First-principles data

## low-density amorphous InGaZnO₄ (4.75 g/cm³), O atom (bonded to 2 Ga and 1 Zn; 3.94 Å from the defect) at interstitial H (charge -1; as a hydroxyl; nearest metals Zn at 2.6 Å, In at 2.8 Å, In at 2.8 Å, Zn at 2.9 Å and Zn at 3.1 Å)
DFT-r2SCAN results
remark: such values missed their lab check; a learned potential made the glass; it may ionize in a larger cell; metals trap two of the electrons, and in HSE06 such forms are almost never as stable as charge +1
¹⁷O quadrupolar coupling constant C_Q: 5.69 MHz
quadrupole asymmetry parameter η: 0.71